r2SCAN+rVV10 gives hexagonal WS$_{2}$ (0001)/orthorhombic BeSiN$_{2}$ (100) a work per unit area to separate the interface into two free surfaces of 0.408 J m⁻², a shortest distance across the interface of 2.98 Å and a dipole-induced potential shift at the interface of -0.279 eV.